DFT results

Compound & Symmetry & System & Functional & Remark & Result \\
\hline
Ta₂MoPd₉ & P4/mmm & ε_biax = +3.6% in the (001) plane, all other strains zero & PBEsol+DMFT & - & largest lasting moment of a d shell in the paramagnet 3.417 μB; largest instantaneous moment of a d shell 3.642 μB \\
Mn₂Ir₂Co₂GaSi & P-4m2 & under biaxial strain of +0.75% in the (001) plane & PBEsol+DMFT & - & largest lasting moment of a d shell in the paramagnet 3.604 μB; largest instantaneous moment of a d shell 3.757 μB \\
BiVH₆ & R-3 & - & PBEsol+DMFT & - & largest lasting moment of a d shell in the paramagnet 2.193 μB; largest instantaneous moment of a d shell 2.478 μB \\
CoNiFe6 & Cmmm & - & PBEsol+DMFT & - & largest lasting moment of a d shell in the paramagnet 2.067 μB; largest instantaneous moment of a d shell 2.494 μB \\
RuSe4 & C2/m & - & PBEsol+DMFT & - & largest lasting moment of a d shell in the paramagnet 0.044 μB; largest instantaneous moment of a d shell 1.373 μB; mass enhancement of the quasiparticles 1.072 \\
Ni₂Se₃ & R-3 & - & PBEsol+DMFT & - & largest lasting moment of a d shell in the paramagnet 0.118 μB; largest instantaneous moment of a d shell 1.075 μB; mass enhancement of the quasiparticles 1.244 \\
VSn₂Pt₂Se₁₀ & P-3m1 & - & PBEsol+DMFT & - & largest lasting moment of a d shell in the paramagnet 2.413 μB; largest instantaneous moment of a d shell 2.846 μB \\
Co₅Fe & Cmmm & - & PBEsol+DMFT & - & largest lasting moment of a d shell in the paramagnet 2.009 μB; largest instantaneous moment of a d shell 2.489 μB \\
CrRu2ZnN & P4/mmm & - & PBEsol+DMFT & - & largest lasting moment of a d shell in the paramagnet 2.174 μB; largest instantaneous moment of a d shell 2.787 μB \\
W3MoSi2 & Fmm2 & -2% uniaxial strain along [100] & PBEsol+DMFT & - & largest lasting moment of a d shell in the paramagnet 0.081 μB; largest instantaneous moment of a d shell 1.741 μB; mass enhancement of the quasiparticles 1.031 \\
VSnS3Se & Ima2 & +1% biaxial strain in the (001) plane & PBEsol+DMFT & - & largest lasting moment of a d shell in the paramagnet 0.817 μB; largest instantaneous moment of a d shell 1.913 μB; mass enhancement of the quasiparticles 1.702 \\
TiVS₂ & P-31m & - & PBEsol+DMFT & - & largest lasting moment of a d shell in the paramagnet 0.679 μB; largest instantaneous moment of a d shell 2.033 μB; mass enhancement of the quasiparticles 1.509 \\
CoAgCu₃ & R3m & under biaxial strain of -1% in the (0001) plane & PBEsol+DMFT & - & largest lasting moment of a d shell in the paramagnet 1.159 μB; largest instantaneous moment of a d shell 1.723 μB; mass enhancement of the quasiparticles 3.073 \\
Co₂Pt₂Ni₃ & C2/m & - & PBEsol+DMFT & - & largest lasting moment of a d shell in the paramagnet 1.168 μB; largest instantaneous moment of a d shell 1.747 μB; mass enhancement of the quasiparticles 2.369 \\
BaMoWO₆ & P312 & - & PBEsol+DMFT & - & largest lasting moment of a d shell in the paramagnet 1.710 μB; largest instantaneous moment of a d shell 2.112 μB \\
Ru₂Co₃Ni₂ & R3m & - & PBEsol+DMFT & not the ground state & largest lasting moment of a d shell in the paramagnet 0.750 μB; largest instantaneous moment of a d shell 1.647 μB; mass enhancement of the quasiparticles 1.995 \\
Zr2NiSbP & P63/mmc & +3.6% biaxial strain in the (0001) plane & PBEsol+DMFT & - & largest lasting moment of a d shell in the paramagnet 0.018 μB; largest instantaneous moment of a d shell 0.986 μB; mass enhancement of the quasiparticles 1.040 \\
W₂MoS₅Te & P3m1 & - & PBEsol+DMFT & - & largest lasting moment of a d shell in the paramagnet 0.060 μB; largest instantaneous moment of a d shell 1.732 μB \\
RuAl₂B₂ & P4/mbm & - & PBEsol+DMFT & - & largest lasting moment of a d shell in the paramagnet 0.035 μB; largest instantaneous moment of a d shell 1.407 μB; mass enhancement of the quasiparticles 1.049 \\
NaFeAs2O6 & R3 & - & PBEsol+DMFT & not the ground state & largest lasting moment of a d shell in the paramagnet 4.693 μB; largest instantaneous moment of a d shell 4.722 μB \\
Rh2CoPb & I4/mmm & +4.5% shear strain between [001] and [100] & PBEsol+DMFT & - & largest lasting moment of a d shell in the paramagnet 1.848 μB; largest instantaneous moment of a d shell 1.983 μB \\
Nb₂WMoCo₈ & P3m1 & - & PBEsol+DMFT & - & largest lasting moment of a d shell in the paramagnet 0.321 μB; largest instantaneous moment of a d shell 1.781 μB; mass enhancement of the quasiparticles 1.413 \\
Co₂Ni₂GeSi & P4mm & fixed Pt₂Ni₂GeSi cell & PBEsol+DMFT & - & largest lasting moment of a d shell in the paramagnet 0.672 μB; largest instantaneous moment of a d shell 1.516 μB; mass enhancement of the quasiparticles 1.958 \\
CsRb₂RhO₄ & I-4m2 & - & PBEsol+DMFT & - & largest lasting moment of a d shell in the paramagnet 0.764 μB; largest instantaneous moment of a d shell 1.551 μB \\
Ir₃Fe & Cmcm & under biaxial strain of +2% in the (001) plane & PBEsol+DMFT & - & largest lasting moment of a d shell in the paramagnet 1.194 μB; largest instantaneous moment of a d shell 2.170 μB; mass enhancement of the quasiparticles 1.663 \\
CrAu3 & Pm-3m & -2% biaxial strain in the (001) plane & PBEsol+DMFT & - & largest lasting moment of a d shell in the paramagnet 4.469 μB; largest instantaneous moment of a d shell 4.532 μB \\
MnPt₂Al & Cmmm & under biaxial strain of +3% in the (010) plane & PBEsol+DMFT & not the ground state & largest lasting moment of a d shell in the paramagnet 3.794 μB; largest instantaneous moment of a d shell 3.906 μB \\
Ir5Cu & P4/mmm & on the lattice of Ni5Cu & PBEsol+DMFT & - & largest lasting moment of a d shell in the paramagnet 0.009 μB; largest instantaneous moment of a d shell 0.463 μB; mass enhancement of the quasiparticles 1.001 \\
Ir₂Co₃PtAl₂ & Pmmm & ε_biax = +1% in the (001) plane, all other strains zero & PBEsol+DMFT & - & largest lasting moment of a d shell in the paramagnet 0.819 μB; largest instantaneous moment of a d shell 1.631 μB; mass enhancement of the quasiparticles 1.901 \\
Mn₄FePd₃ & Pmmm & fixed Mn₄FeNi₃ cell & PBEsol+DMFT & - & largest lasting moment of a d shell in the paramagnet 3.615 μB; largest instantaneous moment of a d shell 3.745 μB \\
Cr2InC & P63/mmc & on the lattice of V2InC & PBEsol+DMFT & - & largest lasting moment of a d shell in the paramagnet 0.672 μB; largest instantaneous moment of a d shell 2.082 μB; mass enhancement of the quasiparticles 1.601 \\
Ru₂Al₃Ga & C2 & - & PBEsol+DMFT & - & largest lasting moment of a d shell in the paramagnet 0.000 μB; largest instantaneous moment of a d shell 1.417 μB \\